Simulation summary

r2SCAN predicts that BaSrSe2O8 [P-3m1] has an energy of formation of -1.8 eV per atom.

rev-vdW-DF2 predicts that La2YHf [Pmmm] has an energy of formation of 0.2 eV per atom.

PET-MAD-S 1.6 (machine-learned potential) gives Ba3Mg2Cu2P4 [No. 164] an energy of formation of -1.0 eV per atom.

PET-OMAD-S (machine-learned potential) predicts that BaAs2Sb [No. 12] has an energy of formation of -0.6 eV per atom.

GAM gives MgCa3O4 [No. 215] an energy of formation of -2.3 eV per atom.

SevenNet-l3i5 (machine-learned potential) gives CuBSSe [No. 9] an energy of formation of -0.2 eV per atom.

HSE06 predicts that Ba2ZrPdO6 [No. 225] has an energy of formation of -2.4 eV per atom.

PET-MAD-S 1.6 (machine-learned potential) gives FrInTe2 [No. 194] an energy of formation of -0.7 eV per atom.

SevenNet-0+D3(BJ) (machine-learned potential) predicts that MgAg2TiSe4 [I-4] has an energy of formation of -0.6 eV per atom.

AM05 gives ordered TiPtGe0.5Si0.5 [No. 160] (remark: doubtful: it includes the strain energy of another functional's geometry) an energy of formation of -0.9 eV per atom.

LDA predicts that Ba3HfTi2P6 [No. 12] (remark: doubtful: it includes the strain energy of another functional's geometry) has an energy of formation of -1.0 eV per atom.

r2SCAN gives Tl2InH3F6 [No. 12] an energy of formation of -1.8 eV per atom.

HSE06 predicts that Ti3ZnAlIn [No. 139] has an energy of formation of -0.3 eV per atom.

r2SCAN predicts that Sr2CdI6 [No. 12] (remark: doubtful: it includes the strain energy of another functional's geometry) has an energy of formation of -1.7 eV per atom.

PET-OMat-S (machine-learned potential) gives Hf3PdAg2 [No. 123] (remark: doubtful: it relaxed to a cell whose proportions differ from the given one's by over 8%) an energy of formation of -0.2 eV per atom.

r2SCAN gives Cs2AgTlCl4F2 [No. 139] an energy of formation of -1.7 eV per atom.

r2SCAN predicts that ZnCd5O6 [P31m] has an energy of formation of -1.2 eV per atom.

PET-OMat-S+D3(BJ) (machine-learned potential) predicts that NaLi2InP2 [No. 164] has an energy of formation of -0.4 eV per atom.

PBEsol gives FeCd3Se4 [P-42m] an energy of formation of -0.4 eV per atom.

BEEF-vdW gives Ca3PCl3 [No. 65] an energy of formation of -2.2 eV per atom.

SevenNet-l3i5 (machine-learned potential) predicts that ordered Cs0.5Rb0.5LiS [No. 99] has an energy of formation of -1.2 eV per atom.

LDA predicts that ordered InP0.125As0.625Sb0.25 [No. 160] (remark: doubtful: it includes the strain energy of another functional's geometry) has an energy of formation of -0.2 eV per atom.

r2SCAN gives NaLiZn2I6 [Cm] an energy of formation of -1.1 eV per atom.

PET-OMat-S (machine-learned potential) predicts that Co6ZnGaPb4 [No. 191] has an energy of formation of 0.3 eV per atom.